Computed values

Formula	Space group	System	Method	Remark	Electronic DOS in a window of about ±0.2 eV centered on the Fermi energy [states/eV per atom]
rhombohedral Sr$_4$Pt$_2$Au intermetallic	R$\bar{3}$m	-	SCAN+rVV10	-	0.576
orthorhombic Au$_2$SnBi intermetallic	Pmmn	(100) surface plane, 8.8 Å slab	r2SCAN+SOC	doubtful	0.473
Hf5Fe4Pd	P4/mmm	-	r2SCAN+rVV10	-	0.339
CuAl2-type AgIn$_2$(100) slab	-	10.2 Å slab	vdW-DF-cx	-	0.451